Calculated properties

Formula, System, Method, Shortest Mg-Mo distance [Å], Bader charge of the Mg solute [e], "Expansion normal to the boundary, relative to the clean one [Å]"
Mg at the Σ7(321)[-111] symmetric tilt GB in bcc Mo, "substituting for Mo, 2.69 solute atoms per nm²", r2SCAN, 2.76, 1.56, 0.04